We ran r2SCAN+rVV10 on the reaction Hf-O + CH3OH → Hf-OCH3 + H-O of one molecule with one Hf-O bond in HfO2 glass (at one 2.4 Å bond picked for a low transition state, with the attacked Hf bonded to 6 O, and the leaving O to 4 Hf at angles of 88°, 122° and 132° to the bond, before the molecule comes) (remark: a learned potential made the glass) and found that its Bader charge of the attacked Hf is 2.65 e and its Bader charge of the leaving O is -1.36 e. When the reaction Hf-N + HF → Hf-F + H-N of one molecule with one Hf-N bond in Hf2Si2O5N2 glass (at one 2.12 Å bond picked for a low product, with the attacked Hf bonded to 3 N and 3 O, and the leaving N to 2 Si and 1 Hf at angles of 121° and 123° to the bond, in the product) is calculated with r2SCAN+rVV10 (remark: a learned potential made the glass; other bonds change too; the molecule splits at another bond first; the attacked bond doesn't fully break), the Bader charge of the attacked Hf is 2.57 e, the Bader charge of the leaving N is -1.97 e, the Bader charge of the molecule's F is -0.81 e and the Bader charge of the transferred H is 0.45 e. When the reaction Hf-O + HCl → Hf-Cl + H-O of one molecule with one Hf-O bond in HfSiO4 glass (at one 2 Å bond picked for a low transition state, with the attacked Hf bonded to 6 O, and the leaving O to 1 Si and 1 Hf at an angle of 164° to the bond, before the molecule comes) is calculated with r2SCAN+rVV10 (remark: a learned potential made the glass), the Bader charge of the attacked Hf is 2.65 e and the Bader charge of the leaving O is -1.49 e.